Computed values

Calculations on tetragonal GaMnGe (P4/nmm, No. 129) (under biaxial strain of -3.6% in the (100) plane, other dimensions fixed) with DFT-r2SCAN yield a nearest-neighbor distance averaged over all atoms of 2.442 Å, a minimum first-shell coordination distance d_min of Ga of 2.407 Å and a longest Ga–X distance (X = first-shell neighbor) of 2.789 Å. With DFT-HSE06, we obtain for trigonal HgMnMg2Te4 (P3m1, No. 156) (remark: not the ground state) an atomic volume of 34 A^3/atom. With DFT-r2SCAN, we obtain for orthorhombic Ga2ScN3 (Imm2, No. 44) a theoretical band gap of 2.8 eV. Calculations on tetragonal Cd3Ir2Fe (P4/mmm, No. 123) (with the lattice vectors of FeIr2Al3) with r2SCAN+SOC yield a near-Fermi-level density of states (DOS, window half-width ≈ 0.2 eV) of 0.450 states/eV per atom, a largest local spin magnetic moment μ_spin of 2.585 μB and a max. abs. orbital moment on a single atom of 0.080 μB. With MACE-MPA-0 (machine-learned potential), we obtain for cubic Mo2WZr (Fm-3m, No. 225) a ΔEf of 0.0 eV/atom. With SevenNet-0 (machine-learned potential), we obtain for rhombohedral LuLiSiCO6 (R3, No. 146) an atomic volume of 12 A^3/atom. Calculations on TiO2 (Pmmn) with DFT-HSE06 (remark: doubtful: it includes the strain energy of another functional's geometry) yield a ΔEf of -3.2 eV/atom. Experimentally, TiO2 (phase not stated) has a formation enthalpy of -944.7 kJ/mol, or -3.264 eV/atom (298 K). With DFT-PBEsol, we obtain for MgPb2S2Se (I4/mmm) a mh* (harmonic average over directions) of 0.358 m0, a Hill shear modulus of 21.42 GPa, a Hill-averaged Young's modulus of 57.05 GPa, an elastic stiffness coefficient c11 of 97.87 GPa and an elastic stiffness coefficient c12 of 51.99 GPa. Calculations on cubic In2Pd (Fm-3m, No. 225) with rSCAN yield a theoretical band gap of 0.0 eV. With DFT-r2SCAN, we obtain for Sc3RuPt2 (P4/mmm) a lattice parameter along the a axis of 3.307 Å, a unit-cell parameter c of 9.391 Å, a ρ of 10.12 g/cm³ and a nearest-neighbor distance averaged over all atoms of 2.794 Å. With DFT-PBEsol, we obtain for Rh2LiSi2 (P4/mbm) (remark: doubtful) a ρph(300 K) in the ab plane of 21.18 μΩ·cm, a phonon-limited resistivity along the c axis at 300 K of 22.50 μΩ·cm and an electron-phonon coupling constant λ of 0.317. With HISS, we obtain for hexagonal CuNi2Ru (P-6m2, No. 187) (under uniaxial strain of -2.25% in the [1-100] direction) a theoretical band gap of 0.0 eV. Calculations on TaNbAsP (Imm2) with rSCAN yield a near-Fermi-level density of states (DOS, window half-width ≈ 0.2 eV) of 0.131 states/eV per atom. Calculations on hexagonal Cu5Si (P-62m, No. 189) (uniaxial strain ∥ [11-20]: -3%, transverse dimensions constant) with PET-MAD-S 1.6 (machine-learned potential) (remark: without LO-TO splitting) yield a top zone-centre optical mode of 302 cm-1. With M11-L, we obtain for tetragonal BSi2Bi (I-42d, No. 122) a theoretical band gap of 0.0 eV. Calculations on triclinic Al2SeSCl2 (P-1, No. 2) with DFT (LDA) yield a ΔEf of -1.4 eV/atom. Calculations on Mn2FeGa (F-43m) (-1% biaxial strain in the (001) plane) with HSE12 (remark: doubtful) yield an E_strained − E_unstrained of 0.478 meV atom⁻¹ and a mean in-plane normal stress in the tension-positive convention of -0.234 GPa. With DFT-r2SCAN, we obtain for hexagonal CuLaP (P6_3/mmc, No. 194) a ρph(300 K) in the ab plane of 48.55 μΩ·cm, a phonon-limited resistivity along the c axis at 300 K of 92.84 μΩ·cm, an electron-phonon coupling constant λ of 0.475 and an electron mean free path λ (300 K) of 3.033 nm. With DFT-r2SCAN, we obtain for Ag2HgSiO4 (Pmn21) (remark: without LO-TO splitting) a top zone-centre optical mode of 883 cm-1. With DFT-r2SCAN, we obtain for rhombohedral Sn5SSe3Te (R3m, No. 160) (uniaxial strain ∥ [0001]: +1.5%, transverse dimensions constant) (remark: doubtful: a control may not isolate what it is meant to, or may not be quite as described; without LO-TO splitting) a top zone-centre optical mode of 206 cm-1. With DFT-HSE06, we obtain for monoclinic K2GeBr4 (C2/m, No. 12) (under biaxial strain of +1% in the (001) plane, other dimensions fixed) a theoretical lowest direct bandgap of 3.354 eV. With DFT-r2SCAN, we obtain for orthorhombic NiCo3Rh2Ti2 (Fmmm, No. 69) (uniaxial strain ∥ [001]: +2.4%, transverse dimensions constant) (remark: without LO-TO splitting) a top zone-centre optical mode of 275 cm-1. Calculations on AgLaF4 (P4/mmm) with DFT-r2SCAN yield an atomic volume of 16 A^3/atom. Calculations on CrPb2 (P6222) with DFT-r2SCAN (remark: not the ground state) yield an atomic volume of 26 A^3/atom.